When the reaction HCOOH* → COOH* + H* on Ru(0001) precovered with 5.9 Cl per nm² (1.02 nm² cell) is calculated with RPBE//rev-vdW-DF2 (remark: any barrier to entering the layer is left out), the ETS − E(gas-phase reactant) is 0.80 eV.